Si3N4/Si(111) interface, Si atom (bonded to 1 N at 1.77 Å and 3 Si at 2.35 to 2.41 Å; 0.6 Å into the Si from the interface) in a stack by PBEsol ΔSCF on HSE06 geometries (remark: atoms' shifts narrowly missed their lab check; one small model of the interface; the frozen core made Si's shifts 12% too large in test molecules) → E_B − ⟨E_B⟩ for Si 2p (average taken inside the Si layer) 0.67 eV, Si 2p BE shift due to initial-state effects, relative to the average BE inside the Si 0.44 eV, screening contribution to the Si 2p binding energy shift relative to the average in the interior of the Si layer 0.23 eV
the aqueous equilibrium [Fe(H2O)6]³⁺ + NO2⁻ ⇌ [Fe(NO2)(H2O)5]²⁺ + H2O, ligand, in any protonation state: nitrite by ωB97M-V/SMD//B3LYP-D4 with 12 explicit outer waters (remark: this method missed its lab check; the method's mean absolute error on like measurements is 1.8 log units) → log10 K_assoc at T = 25 °C 0.7, standard Gibbs free energy of reaction at 25 °C -3.8 kJ/mol
t-ZrO2 (space group P42/nmc) co-doped with 6.25% Y and 3.12% Si on cation sites plus 1.56% compensating V_O per O site, fully relaxed Zr29Y2SiO63 supercell, one special quasi-random structure by PBEsol (remark: the same calculation in r2SCAN+rVV10 missed its lab check) → mean static dielectric constant at fixed strain 40.9, smallest eigenvalue of the static ε_r tensor at zero strain change 25.2, ε_2^S (static, ε_1^S ≤ ε_2^S ≤ ε_3^S, principal values) 46.0, maximum principal value of the clamped static dielectric tensor (constant strain) 51.5
gas-phase ion-pair formation e⁻ + SnHEt3 → SnEt3⁺ + H⁻ + e⁻ by B2GP-PLYP-D3(BJ)//ωB97X-D3(BJ) (remark: not checked against measurements) → thermochemical threshold at 0 K 8.70 eV
W(110) bearing 0.9 terrace O per nm², etch step *WO + *O → WO2(g) (the W is an adatom, and takes O from the terrace), 1.13 nm^2 surface supercell by rev-vdW-DF2//r²SCAN+rVV10 (remark: not checked against measurements) → reaction energy to the separated products 5.94 eV, ΔE_r for forming the adsorbed products, before they desorb -0.02 eV, E_des(product) 5.96 eV, energy change to the adsorbed product in its lowest-energy binding mode found -0.45 eV, product desorption energy from the most stable adsorption geometry found 6.39 eV
gas-phase reaction Al2(N(CH3)2)6 → 2 Al(N(CH3)2)3 by PBE0-D3(BJ) (remark: not checked against measurements) → ΔH_d at 298 K (dissociation) 201.2 kJ/mol, Δ_rS(298 K, 1 bar) 207 J/(mol K)
B replacing Si at the (103)[010] STGB in C11b WSi2, 1 solute atom per 1.00 nm² by RPBE (remark: not checked against measurements) → E_seg,min (from a substitutional site in bulk WSi2, negative if bound) -0.25 eV
hcp Re [P63/mmc], r2SCAN structure by r²SCAN+SOC (remark: the lattice has imaginary phonons at 295 K in one or more functionals) → areal ballistic conductance for transport normal to the (0001) plane 1.03 ×10¹⁵ S/m², areal ballistic conductance for transport normal to the (10-10) plane 0.918 ×10¹⁵ S/m², areal ballistic conductance for transport normal to the (11-20) plane 0.917 ×10¹⁵ S/m², areal ballistic conductance for transport normal to the (10-11) plane 0.938 ×10¹⁵ S/m²
low-density amorphous InGaZnO4 (5.24 g/cm³), O atom (bonded to 2 Ga and 1 Zn; 2.85 Å from the defect) at an O vacancy holding one H (charge -1; as H on metal; the missing O was bonded to 2 Ga and 1 Zn; nearest metals Ga at 2.0 Å, Ga at 2.2 Å, In at 2.6 Å, Zn at 2.6 Å and Ga at 3.3 Å) by HSE06 on r²SCAN geometries (remark: such values missed their lab check; a learned potential made the glass; it may ionize in a larger cell; metals trap two of the electrons, and in HSE06 such forms are almost never as stable as charge +1) → ¹⁷O C_Q -4.99 MHz
the gas-phase dissociative electron attachment e⁻ + AsH2(SiH3) → AsH(SiH3)⁻ + H by CCSD(T)//ωB97X-D3(BJ) (remark: not checked against measurements) → thermochemical threshold at 0 K 1.33 eV
α-Al2O3 [R-3c], Ir on the Al site, ground-state configuration in each charge state by HSE06 (remark: not checked against measurements) → ΔE_f (q = 0) at a hydrostatic volume change ΔV/V_0 = -1.5% 166 meV, ΔE_f (q = 0) at a hydrostatic volume change ΔV/V_0 = +1.5% -158 meV, E_form(ε_biax = -2%) − E_form(ε_biax = 0), (001) plane, q = 0 335 meV, E_form(ε_biax = +2%) − E_form(ε_biax = 0), (001) plane, q = 0 -351 meV, formation energy at -1% strain under [100] uniaxial stress relative to the unstrained crystal, charge state 0, energetically most favourable orientation 60 meV, formation energy at +1% strain under [100] uniaxial stress relative to the unstrained crystal, charge state 0, energetically most favourable orientation -61 meV
gas-phase dissociation iPrNH2⁺ → NHiPr⁺ (rearranged) + H, parent molecule: isopropylamine by ωB97M-V//ωB97X-D3(BJ) (remark: not checked against measurements) → fragmentation energy at 0 K 0.38 eV